| formula | symmetry | case | theory | remark | CBM effective mass [m0] | observed |
|---|---|---|---|---|---|---|
| Br8Cl2Pb5 | P4/n, #85 | - | DFT-PBE | - | 0.96 | - |
| Ag3BrI2 | P-3m1, #164 | - | DFT-PBE | - | 0.17 | - |
| Ag3Cl4F2Sc | I4/mmm, #139 | - | rSCAN | - | 0.58 | - |
| Ti2Ni2AlP | R3m | - | DFT (LDA) | - | 0.78 | - |
| beta-silicon nitride | - | P = 5 GPa | WC | - | 0.50 | Si3N4 (amorphous): electron mass = 0.5 m_e (film, approximate value) |
| As3B3GaSb | R3m, #160 | - | r²SCAN+rVV10 | doubtful: the gap is so narrow that the bands may be inverted | 0.75 | - |
| ScGe2SbTe5 | P3m1 | - | DFT (LDA) | - | 0.38 | - |
| Cd5HgS6 | Cm | - | PBE+D3 | - | 0.10 | - |
| Ca2O6SnTi | P4/mmm, #123 | - | DFT-PBE | doubtful | 0.67 | - |
| platinum diselenide (PtSe2) | - | two-dimensional (2D) nanosheet, in the HfSe2 lattice | DFT-PBEsol | - | 0.27 | - |
| Au3S2Tl | C2/m, #12 | - | DFT-r2SCAN | doubtful | 0.26 | - |
| barium gallate (BaGa2O4) | Cc, #9 | - | DFT-PBEsol | - | 0.36 | - |